Q: What does RPBE//rev-vdW-DF2 give for the reaction AlH2(Me-amd)* → AlH2* + Me-amd* on Al/Cu-terminated θ-CuAl2(101) (Me-amd: N,N'-dimethylacetamidinate) (remark: this method puts whole depositions too far uphill)?
A: The reaction energy (each species adsorbed separately) is 0.08 eV.

Task: estimate the r²SCAN on HSE06 geometries result for a N_O-P_Si pair in zircon-type ZrSiO₄ (charge +1, spin 1/2, about Cs symmetry, nucleus: O with 1 Si at 1.63 Å and 2 Zr at 2.12 to 2.32 Å, 2.82 Å from the atom with the most spin, mean of 2 alike) (remark: the sign means little, as η is near 1).
Answer: quadrupole coupling eQVzz/h of ¹⁷O -2.53 MHz

Task: estimate the r²SCAN result for a Zn_Si-Siᵢ pair in diamond cubic Si (Fd-3m) (net spin moment: 1 μB for charge +1, 0 μB for charge 0) (remark: it has rearranged away from the named sites).
Answer: mass-weighted displacement ΔQ between the charge states (+1/0) 0.26 amu^½ Å and largest displacement of an atom between the charge states (+1/0) 0.01 Å

Task: estimate the HSE06-D3(BJ) result for the band of the C-C stretch of CH bonded to two C and Ru (mixed with the bend of CH bonded to two C and Ru; the higher in wavenumber of 2 such; 2 modes per cell) at the reacting site after the step N-H* + RuCp2 → N-Ru(C5H5)* + CpH on NH₂/NH-terminated β-Si₃N₄(0001) (6.0 NH₂ nm⁻², 6.0 NH nm⁻²) (computational cell 1.5 nm² in area) (remark: the product may have lower forms).
Answer: mean length of the stretching bonds 1.429 Å

Q: What does PBEsol on rescaled r²SCAN geometries give for N bound to the Hf vacancy in HfB₂ (P6/mmm) (remark: not checked against measurements)?
A: The log10 of the vacancies per host atom needed to trap half of the N (100 °C) is -17.0, the log10 of the vacancies per host atom needed to trap half of the N (400 °C) is -9.8 and the log10 of the vacancies per host atom needed to trap half of the N (800 °C) is -6.5.

Task: estimate the LAK on r²SCAN geometries result for an O atom (neighbours Ga at 1.93 Å (which has 4 O), Ga at 1.99 Å (5 O), Zn at 2.06 Å (4 O), In at 2.29 Å (6 O); 2.32 Å from the defect) at an O vacancy with one H 6.8 Å away (charge +1; as H on metal; the missing O was bonded to 2 In, 1 Ga and 1 Zn; the metals nearest to the vacant site are Zn at 1.9 Å, In at 1.9 Å, Ga at 2.3 Å, In at 2.5 Å and In at 3.4 Å) in amorphous multicomponent oxide with In, Ga and Zn cations in a mole ratio of 3:2:1 (remark: such values missed their lab check; a learned potential made the glass; includes a lasting rearrangement of the glass).
Answer: quadrupole coupling C_Q of ¹⁷O 2.29 MHz and field-gradient asymmetry η 0.26

Q: What does a collision-limit estimate on CCSD(T)//PBE0-D3(BJ) give for the gas-phase reaction Ta(CF3)Cl4 → TaCl4 + CF3 (remark: not checked against measurements)?
A: The log10 of an upper bound on the high-pressure rate constant in s⁻¹ (300 °C) is 0.9.

Task: estimate the CCSD(T)//ωB97X-D3(BJ) result for the protolytic elimination of HCl from RuCl₂(CO)₃ + CH₃OH to form Ru(CH₃O)Cl(CO)₃ in the gas phase (remark: the same calculation in ωB97M-V missed its lab check on transition metals' reaction enthalpies).
Answer: reaction enthalpy at 298 K 44.6 kJ/mol